## Ag₂CoAl₃ (P4/mmm)
DFT-LDA results
remark: doubtful: it includes the strain energy of another functional's geometry
heat of formation: -0.3 eV atom⁻¹

## LaRu₂GeSi (I4mm)
DFT (PBEsol) results
DOS within ~0.2 eV of EF: 0.455 states/eV per atom

## Sb₄Se₃ (R3̄m)
PET-OMAD-S+D3(BJ) (machine-learned potential) results
lowest zone-center optical phonon frequency (negative if imaginary): 40.42 cm^-1

## Cu₂CdSnS₂Se₂ (P1), P1 ordered phase, 50% dissimilar pairs
DFT (PBEsol) results
energy relative to the C2 ordering: 13.69 meV atom⁻¹